r2SCAN predicts that Zr$_8$Bi in #63 has a calculated band gap of 0.0 eV.
r2SCAN gives NaIO3 in R3m a calculated band gap of 2.8 eV.